First-principles data

| formula | space group | system | theory | remark | result |
|---|---|---|---|---|---|
| PaSbO5 | C2/c | - | DD-r²SCANH with spin-orbit coupling | - | calculated electronic band gap 5.44 eV |
| HfSeS | P3m1 | - | optB86b-vdW | - | ΔE<sub>f</sub> -1.49 eV per atom |
| Hf<sub>5</sub>TaN<sub>6</sub> | C2/m | - | r²SCAN | - | rigidity modulus 155 GPa; modulus of elasticity in tension 394 GPa |
| Er2Ti2O7 | Fd-3m | (211) surface | r²SCAN | - | r²SCAN adsorption energy E<sub>ads</sub> of molecularly adsorbed H<sub>2</sub> -0.36 eV |
| Sr<sub>6</sub>CaHf(BO<sub>3</sub>)<sub>6</sub>(11-20) slab | R-3 | - | r²SCAN | about 1.2 eV more on a face of like energy | χ (semilocal DFT) -0.91 eV; semilocal IP 4.41 eV |
| ScCrC2 | P63/mmc | (10-12) surface | RPBE | - | RPBE adsorption energy of H -1.08 eV; RPBE adsorption energy of N -1.98 eV; RPBE adsorption energy of H relative to that of N 0.901 eV |
| Bi<sub>2</sub>CoTcO<sub>6</sub> | C2/c | - | r²SCAN+U | - | magnetization M 0.00 Bohr magnetons per atom |
| C14 HfAl<sub>2</sub> | P6<sub>3</sub>/mmc | - | r²SCAN | - | V/N 17.0 Å^3/atom |